{"formula": "monoclinic P21/c HfO2 with 12.5% cation-site Sc doping and 3.12% of O sites vacant for charge compensation", "case": "fully relaxed, single Hf28Sc4O62 SQS", "xc": "LDA", "average low-frequency dielectric constant at constant strain": 16.9, "lowest principal static κ at fixed strain": 14.5, "intermediate principal clamped static permittivity ε^S": 17.6, "highest principal component of the static clamped-strain permittivity": 18.6}
{"formula": "monoclinic (P21/c) HfO2 with Al on 12.5% of the cation sites and F on 6.25% of the anion sites", "case": "stress-free, one quasi-random Hf28Al4O60F4 cell", "xc": "r²SCAN", "average low-frequency dielectric constant at constant strain": 17.2, "lowest principal static κ at fixed strain": 14.4, "intermediate principal clamped static permittivity ε^S": 17.8, "highest principal component of the static clamped-strain permittivity": 19.4}
{"formula": "monoclinic P21/c HfO2 with 6.25% cation-site Sr doping and 3.12% of O sites vacant for charge compensation", "case": "εxx = εyy = -2% referred to the polar phase's (001) plane, this phase's own lowest-energy orientation, one SQS realization, Hf30Sr2O62", "xc": "r²SCAN", "remark": "not checked against measurements", "average low-frequency dielectric constant at constant strain": 17.5, "static εzz at fixed strain, z along the film normal, the long axis along z and the twofold axis normal to z": 15.5, "ε∞ (mean)": 4.48, "lowest principal static κ at fixed strain": 15.0, "intermediate principal clamped static permittivity ε^S": 18.0, "highest principal component of the static clamped-strain permittivity": 19.6}
{"formula": "tetragonal (P42/nmc) Hf0.5Zr0.5O2 with Ca on 6.25% of the cation sites and compensating vacancies on 3.12% of the O sites", "case": "stress-free, one quasi-random Hf15Zr15Ca2O62 cell", "xc": "PBEsol", "remark": "the same calculation in r2SCAN+rVV10 missed its lab check; the tetragonal cell is distorted, and is tetragonal only on average", "average low-frequency dielectric constant at constant strain": 40.0, "lowest principal static κ at fixed strain": 27.1, "intermediate principal clamped static permittivity ε^S": 34.4, "highest principal component of the static clamped-strain permittivity": 58.6}
{"formula": "polar Pca2₁ HfO2 containing Al on 12.5% of cation sites together with compensating O-site vacancies on 3.12% of O sites", "case": "(001) film, 0% biaxial strain, one Hf28Al4O62 SQS", "xc": "r2SCAN+rVV10", "remark": "not checked against measurements; a more distorted form of the stress-free polar phase is lower", "average low-frequency dielectric constant at constant strain": 23.4, "through-thickness static dielectric constant at fixed strain": 27.7, "ε∞ (mean)": 4.50, "static dielectric constant along the long a axis at fixed strain": 18.6, "static dielectric constant along b at fixed strain": 23.9, "static dielectric constant along the polar c axis at fixed strain": 27.7}
{"formula": "tetragonal P42/nmc phase of Hf0.5Zr0.5O2 with Ge on 6.25% of the cation sublattice and charge-uncompensated vacancies on 3.12% of the O sublattice", "case": "fully relaxed, single Hf15Zr15Ge2O62 SQS", "xc": "HSE06", "remark": "the same calculation in r2SCAN+rVV10 missed its lab check; the tetragonal cell is distorted, and is tetragonal only on average; the cell is held, and may deform if free", "average low-frequency dielectric constant at constant strain": 33.9, "lowest principal static κ at fixed strain": 18.9, "intermediate principal clamped static permittivity ε^S": 31.9, "highest principal component of the static clamped-strain permittivity": 50.9}
{"formula": "tetragonal (P42/nmc) ZrO2 with Ce on 12.5% of the cation sites", "case": "clamped to the polar phase's (111) plane at -2% biaxial strain, in its own lowest orientation, one quasi-random Zr28Ce4O64 cell", "xc": "r²SCAN", "remark": "the same calculation in r2SCAN+rVV10 missed its lab check", "average low-frequency dielectric constant at constant strain": 48.6, "clamped static out-of-plane κ for a fourfold axis about 55° to the film normal": 64.5, "lowest principal static κ at fixed strain": 20.0, "intermediate principal clamped static permittivity ε^S": 42.7, "highest principal component of the static clamped-strain permittivity": 83.0}
{"formula": "polar Pca2₁ phase of HfO2 with 6.25 cat.% In and 6.25 cat.% Ta", "case": "fully relaxed, single Hf28In2Ta2O64 SQS", "xc": "LDA", "average low-frequency dielectric constant at constant strain": 21.5, "static dielectric constant along the long a axis at fixed strain": 19.3, "static dielectric constant along b at fixed strain": 23.8, "static dielectric constant along the polar c axis at fixed strain": 21.3}
{"formula": "monoclinic P21/c HfO2 with 18.8% cation-site Sm doping and 4.69% of O sites vacant for charge compensation", "case": "fully relaxed, single Hf26Sm6O61 SQS", "xc": "HSE06", "average low-frequency dielectric constant at constant strain": 17.1, "lowest principal static κ at fixed strain": 15.2, "intermediate principal clamped static permittivity ε^S": 17.5, "highest principal component of the static clamped-strain permittivity": 18.4}
{"formula": "polar Pca2₁ HfO2 containing Cd on 6.25% of cation sites together with compensating O-site vacancies on 3.12% of O sites", "case": "fully relaxed, single Hf30Cd2O62 SQS", "xc": "r²SCAN", "average low-frequency dielectric constant at constant strain": 21.1, "static dielectric constant along the long a axis at fixed strain": 19.2, "static dielectric constant along b at fixed strain": 22.1, "static dielectric constant along the polar c axis at fixed strain": 22.0}
{"formula": "Cd-substituted perovskite SrTiO3 (1 Cd on Sr sites per 4 formula units)", "case": "stress-free, space group Cm, pseudocubic axes a ≤ b ≤ c, single domain at 0 K and fixed strain", "xc": "r2SCAN+rVV10 with PBEsol's Born charges and ε∞", "remark": "this method missed its lab check; a very soft mode makes the permittivity uncertain along one axis; functionals disagree over twofold along one direction; functionals disagree on how polar it is; the cell is polar, so this may be a frozen ferroelectric's response; omits the quantum motion that keeps real SrTiO3 non-polar", "average static dielectric constant": 950, "static k-value in the a direction": 2490, "εb(0)": 139, "static dielectric constant along c": 216}
{"formula": "polar Pca2₁ phase of ZrO2 with 9.38 cat.% Y and 9.38 cat.% V", "case": "fully relaxed, single Zr26Y3V3O64 SQS", "xc": "LDA", "average low-frequency dielectric constant at constant strain": 33.8, "static dielectric constant along the long a axis at fixed strain": 29.8, "static dielectric constant along b at fixed strain": 32.8, "static dielectric constant along the polar c axis at fixed strain": 38.8}